RuO adsorbed on Ru(0001) precovered with 5.9 N per nm² (1.02 nm² cell) was studied in RPBE//rev-vdW-DF2 (remark: the same calculation in rev-vdW-DF2 missed its lab check on clean surfaces), where its E_form (ref. Ru(s), H₂O(g), H₂(g)) equals 1.41 eV and its adsorption energy difference from the bare surface (positive if weaker) equals 0.20 eV.
the gas-phase dissociation Al(iPr)Cl2 → AlCl2 + iPr was studied in ωB97M-V//ωB97X-D3(BJ) (remark: not checked against measurements), where its bond dissociation energy (BDE) at 0 K equals 3.19 eV.